Calculated properties

According to PBEsol on r²SCAN+rVV10 geometries, an unsupported (-101) nanosheet comprising 8 cationic layers of m-ZrO2 (P21/c) (after adsorption of 3 HCl per 35 Å² on each of the two surfaces) (remark: not checked against measurements) has an E_surf (mean of both faces, relative to the crystal and free HCl at 0 K) of -0.37 J/m^2, a ΔE vs. bulk m-phase (P21/c) and free HCl at 0 K of -101.6 meV per cation and an E_ads per HCl on the clean slab (negative if exothermic) of -1.258 eV.

According to r²SCAN+rVV10, a polar o-phase (Pca21) HfO2 (111) film with 3 layers of metal ions and vacuum on both sides (c as polar axis, F⁻ bound to the positive polar surface and F on O sites of the negative one, areal density 1 per 45 Å² each) (remark: not checked against measurements) has an E_surf (mean of both faces, relative to the crystal and free HF and H2O at 0 K) of 1.12 J/m^2, an E − E_ref (ref.: bulk monoclinic P21/c with isolated HF and H2O at 0 K) of 568.8 meV per cation, an E(parent bulk) − E(monoclinic P21/c bulk) of 44.8 meV per cation, an energy change relative to the clean slab per surface charge pair added, with HF uptake and H2O release (negative if favourable) of -3.128 eV, a vacuum level difference between the polar faces (positive minus negative) of 0.54 eV and a change in ionization potential relative to the bare film (from the bulk VBM, averaged over both surfaces) of 0.22 eV.

According to r²SCAN+rVV10, an unsupported (-111) nanosheet comprising 8 cationic layers of m-Hf0.5Zr0.5O2 (P21/c) (Hf planes alternating with Zr planes, no capping or adsorbates) (remark: not checked against measurements) has an E_surf (mean of both faces) of 1.43 J/m^2, an excess energy over the monoclinic bulk crystal (space group P21/c) of 245.0 meV per cation and a magnitude of the vacuum potential step across the slab of 0.03 eV.